Computed values

At the rev-vdW-DF2//r2SCAN+rVV10 level, the reaction O-Ni(acac)* + H2O + H2O → O-Ni(OH)* + Hacac + H2O (co-reactant's ligand exchange; following O-H* + Ni(acac)2 → O-Ni(acac)* + Hacac; the grafted Ni is bonded to one O and one OH of the surface) on SiO₂(101) surface (α-cristobalite) bearing 4.9 OH/nm² as single silanols (lateral cell area of 1.63 nm²) (remark: r2SCAN+rVV10 missed its lab check on barriers; no saddle was found) shows an E_a (relative to the adsorbed state) of 2.25 eV.